Simulation summary

Crystal & Symmetry & System & Functional & Remark & Isotropic ⁶¹Ni hyperfine interaction [MHz] \\
\hline
4H-SiC & P63mc & interstitial Ni, 4H polytype, charge +2, spin 1, about C3v symmetry, nucleus: Ni with 6 C at 2.08 to 2.26 Å and 6 Si at 2.15 to 2.56 Å, part of the defect and with the most spin & r²SCAN on HSE06 geometries & transition-metal guests' couplings missed their lab check; much of the isotropic part may be the PAW potential's error; the orbital term is left out, and may be large & 52.8 \\